## ordered MoS1.25Se0.75 (space group Pm, No. 6)
PBE+D3(BJ) results
shortest distance from S to its first shell of neighbours: 2.395 Å
longest distance from S to its first shell of neighbours: 2.407 Å

## LiBiTi2O6 (space group R3, No. 146), biaxially strained by +2% in the (0001) plane
PBEsol results
mean electron effective mass: 0.88 m_e